| compound | symmetry | method | VB1–VB2 splitting in the spin channel of the VBM [eV] |
|---|---|---|---|
| Rb₃MnH₅ | I4/mcm, #140 | r²SCAN | 0.12 |
| Rb₂ReClF₅ | I4mm, #107 | r²SCAN | 0.06 |